According to PBEsol, Zr$_{3}$TaAl$_{2}$C$_{2}$ (zirconium tantalum aluminum carbide) [P3m1, No. 156] has a cell length a of 3.226 angstrom and a unit-cell edge length c of 14.35 angstrom. According to GFN1-xTB (tight binding), nitrogen incorporated on the carbon sublattice (N$_\text{C}$) in 3C-SiC (1 in 16) has a calculated largest spacing between adjacent energy levels near the Fermi level of 1.814 eV and a calculated highest occupied to lowest unoccupied eigenvalue gap of 0.000 eV. When undoped SiC (cubic, F-43m) is measured, the band gap is 2.39 eV (300 K). According to PBEsol, Mg$_{2}$SnSiN$_{4}$ [Pc, No. 7] has a volume of 12 Å^3/atom. According to PET-OMat-S (machine-learned potential), Si$_{3}$Ge$_{2}$C$_{3}$ [Fmm2, No. 42] has a Hill shear modulus of 113.8 GPa, a Young's modulus (Voigt–Reuss–Hill average) of 271.6 GPa and an energy of mixing ΔE$_{mix}$ (reference states: Si$_{3}$Ge and GeC$_{3}$, both in space group P-4m2) of -144.1 meV atom⁻¹. At the MACE-MPA-0 (machine-learned potential) level, the (001) surface of Sc2GaN3 [I4/mmm] (13.2 Å film) shows a surface energy γ of 1.1 J m-2. At the PBEsol level, tellurium incorporated on the sulfur sublattice (Te$_\text{S}$) in a sheet of GeS (1 in 16) shows a cell length a of 3.769 angstrom, a unit-cell edge length b of 4.029 angstrom, a distance between the outermost atomic planes of 2.887 angstrom, a ⟨d$_{NN}$⟩ (dopant site, 3-fold coordination) of 2.773 angstrom and a relative change in area per atom of 1.628 %. At the MACE-MPA-0 (machine-learned potential) level, zinc incorporated on the gallium sublattice (Zn$_\text{Ga}$) in YScGaN$_{3}$ (yttrium scandium gallium nitride) [P3m1, No. 156] (1 in 4) shows an energy of substitution of 0.7 eV. At the LDA level, the (110) gamma-TiCu surface [P4/nmm, No. 129] (6.6 Å film) shows a vacuum work function of 4.5 eV. At the PBE level, MgAl$_{2}$O$_{4}$ spinel shows an E$_{f}$ of -2.9 eV atom⁻¹. In experiments on it, the formation enthalpy is -553 kcal/mol (spinel, 298 K). According to MACE-MPA-0 (machine-learned potential), a neutral W-on-Mo antisite in a sheet of WMoS4 (36-atom cell, from the pure elements) has a defect formation energy of 0.1 eV. At the PBEsol level, the (110) B2 ScAg surface (14.4 Å film) shows a mean nearest-neighbour (NN) spacing of 2.852 angstrom, a height difference between the highest and lowest nuclei in the film of 12.01 angstrom and a shortest interatomic distance d$_{min}$ of 2.809 angstrom. According to PBE, the (100) TaSiAs surface [P4/nmm, No. 129] (8.8 Å film) has a mean nearest-neighbour (NN) spacing of 2.590 angstrom, a height difference between the highest and lowest nuclei in the film of 7.085 angstrom and a shortest interatomic distance d$_{min}$ of 2.479 angstrom. According to PBEsol, Ge$_{3}$Sn$_{3}$N$_{8}$ [P-6, No. 174] has a bulk modulus of 99 GPa. According to GW (G₀W₀@PBE), NaLiTaNbO$_{6}$ [R3, No. 146] has a calculated band gap of 4.7 eV. According to LDA, a free-standing 2D crystal of CdI2-type NiO$_{2}$ (2 layers) has an E$_{vac}$ − E$_{CBM}$ of 7.4 eV. According to MACE-MPA-0 (machine-learned potential), a neutral zirconium vacancy (V$_\text{Zr}$) in CaZrO$_{3}$ (calcium zirconium oxide) [P3m1, No. 156] (under +2% of biaxial strain in the (0001) plane (on the ordered crystal's own axes), 30-atom cell, from the pure elements) has a defect formation energy of 11.0 eV. At the PBEsol+D3(BJ) level, the (110) zinc blende AlP surface (7.7 Å film) shows an E$_{vac}$ − E$_{CBM}$ of 4.7 eV. According to PBEsol+D3(BJ), Sr$_{2}$NI [R-3m, No. 166] has a calculated lowest direct bandgap of 1.904 eV. According to PBEsol, the (010) Ga$_{4}$AlAs$_{4}$Sb surface [Cm, No. 8] (4.1 Å film) has a mean nearest-neighbour (NN) spacing of 2.420 angstrom, a height difference between the highest and lowest nuclei in the film of 3.166 angstrom and a shortest interatomic distance d$_{min}$ of 2.393 angstrom. According to PBE, intermetallic TiTaCo$_{6}$ [P4/mmm, No. 123] has a magnetization M of 0.5 μB per atom. At the PBE level, PbGe [F-43m] shows an E$_{f}$ of 0.2 eV atom⁻¹. At the PBE level, MnS (manganese sulfide) [I-4m2, No. 119] shows a largest local magnetic moment (spin contribution) of 3.839 μ_B. In the lab, MnS (α, Fm-3m) shows an ordered moment of 5 μB (for Mn, low temperature, neutron diffraction). According to BLYP, a neutral selenium vacancy (V$_\text{Se}$) in Cd$_{3}$SeTe$_{2}$ [P3m1, No. 156] (24-atom cell) has a calculated largest spacing between adjacent energy levels near the Fermi level of 0.885 eV and a calculated highest occupied to lowest unoccupied eigenvalue gap of 0.885 eV. At the PBEsol level, HfZrTi$_{2}$O$_{8}$ (hafnium zirconium titanium oxide) [P2, No. 3] (remark: doubtful: it includes the strain energy of another functional's geometry) shows an E$_{f}$ of -3.3 eV atom⁻¹. According to PET-OMAD-S+D3(BJ) (machine-learned potential), neutral tellurium on the selenium site (Te$_\text{Se}$) in ZnHgSeTe [R3m, No. 160] (28-atom cell, from the pure elements) has a defect formation energy of 0.2 eV. According to PBE, a neutral selenium vacancy (V$_\text{Se}$) in Pb$_{3}$S$_{2}$Se [P-3m1, No. 164] (36-atom cell, from the pure elements) (remark: doubtful: it includes the strain energy of another functional's geometry) has a defect formation energy of 1.8 eV. According to PBEsol, a neutral As vacancy in CaCo2As2 [I4/mmm] (25-atom cell) has a mean density of states in a window of roughly ±0.4 eV centred on E$_{F}$ of 0.768 states/eV per atom, an electron spin polarization in an energy window around E$_{F}$ of 8.43 %, a total spin moment m$_{s}$ of the cell of 3.306 μ_B and a largest local magnetic moment (spin contribution) of 0.471 μ_B. According to HSE06@PBE, the (100) tetragonal HfO$_{2}$ surface (3.6 Å film) has a calculated lowest direct bandgap of 5.755 eV. In experiments on bulk HfO2 (phase not stated), the smallest direct gap is 5.9 eV. According to PBEsol, cerium incorporated on the silicon sublattice (Ce$_\text{Si}$) in willemite-II Si$_{3}$N$_{4}$ (1 in 12) (remark: doubtful) has an energy of substitution of 1.4 eV. According to MEAM (force field), the (111) surface of W [Im-3m] (3.6 Å film) (remark: doubtful) has a surface energy γ of 3.8 J m-2. In experiments on W (Im-3m), the mean surface energy is 2.9 J/m² (crystal-vapor). At the r2SCAN level, HfSTe [P6$_{3}$mc, No. 186] (remark: doubtful: so small a gap may close between the k-points) shows a calculated band gap of 0.1 eV. At the rVV10 level, a free-standing 2D crystal of TaWMo$_{2}$Se$_{8}$ (tantalum tungsten molybdenum selenide) shows a vacuum work function of 5.5 eV.